DFT results

Calculations on a free-standing HfO<sub>2</sub> slab (parent phase: tetragonal P42/nmc, orientation: (101), cation layers: 6) (indexed on a 3.6 × 3.6 × 5.2 Å cell, bare, doped with 1 Y for Hf and 1 interstitial H per 45 Å² cell, dopants in the second cation layer) with LDA on r2SCAN+rVV10 geometries (remark: not checked against measurements; the doped film is only metastable) yield a solution energy (taking up bixbyite Y2O3 and H2O and giving off monoclinic HfO2) of -0.561 eV per Y and a change in E<sub>vac</sub>(dopant side) − E<sub>vac</sub>(far side) due to doping of 0.48 eV.
With r2SCAN on r2SCAN+rVV10 geometries, we obtain for a substrate-free ZrO<sub>2</sub> film 6 cation layers thick, cut parallel to the (-111) plane of the monoclinic P21/c crystal (bare slab, 2 Y_Zr + 1 V_O per 44 Å² cell, Y in the 2nd cation layer) (remark: not checked against measurements) an energy of solution of cubic bixbyite Y<sub>2</sub>O<sub>3</sub> with formation of monoclinic ZrO<sub>2</sub> of 0.458 eV per Y and a change in E<sub>vac</sub>(dopant side) − E<sub>vac</sub>(far side) due to doping of -0.52 eV.
With one-shot HSE06 on r2SCAN+rVV10 orbitals and geometries, we obtain for a free-standing (100) film of 6 cation layers cut from polar orthorhombic (Pca21) Hf0.5Zr0.5O2 (polar axis c, Hf and Zr in alternate planes, 1×2 cell, bare, doped with 2 Y for Hf and 1 O vacancy per 51 Å² cell, dopants in the second cation layer at the face with the lower vacuum level before doping) (remark: not checked against measurements; the doped film is only metastable) an energy of solution of cubic bixbyite Y<sub>2</sub>O<sub>3</sub> with formation of monoclinic HfO<sub>2</sub> of 0.544 eV per Y.